When thermal atomic layer deposition of W on W(110) using W(CO)6, O2 and CH3OH, pulsed in that order (doses: 10 Pa for 2 s then 100 Pa for 10 s then 100 Pa for 10 s, with 5 s purges) is calculated with a mean-field microkinetic model on r2SCAN+rVV10//rev-vdW-DF2 (worse than guessing on published processes) (remark: this model missed its lab check; the model has no sink for the precursor's carbon, so any that stays limits growth; saturation is unsure, as dense layers rebuild the surface; self-limited growth), the net growth per cycle (GPC) of W at 200 °C is 0.50 atoms/nm², the net growth per cycle (GPC) of W at 300 °C is 0.61 atoms/nm² and the net growth per cycle (GPC) of W at 400 °C is 0.77 atoms/nm².